Crystal  Symmetry  Case  Functional  Remark  Result
wurtzite AlN  P63mc  B on Al's site next to Mg on Al's site, in its lowest form at each charge  r2SCAN meta-GGA  not checked against measurements  lowest principal value of the elastic dipole (positive if it expands the crystal) (charge 0) -2.9 eV; middle principal value of the elastic dipole (positive if it expands the crystal) (charge 0) -2.6 eV; highest principal value of the elastic dipole (positive if it expands the crystal) (charge 0) 7.3 eV
β-Ga₂O₃ (C2/m) with 8.33% Al occupancy of the Ga sublattice (N_Al = 3.2×10²¹ cm⁻³)  -  periodic array of neutral dopants, site beside 6 O, at the undoped r2SCAN lattice, site symmetry m, no spin-orbit coupling  r2SCAN meta-GGA  the same calculation in HSE06 missed its lab check; another form is close in energy, and other methods may prefer it  calculated change in the band gap on doping (between the host-like band edges) 0.055 eV